* aqueous-phase reaction of Ga(OH)2(OGa(OH)2(H2O))(H2O) with HF to give GaF(OH)2(H2O) and Ga(OH)3(H2O), in pure water, 1 M undissociated molecules, continuum solvation only: LC-ωPBE-D3(BJ)/SMD//B3LYP-D4 (remark: checked against only a few measurements; the continuum hydrates HF too weakly) Gibbs free energy change for the reaction at 25 °C -1.1 kJ/mol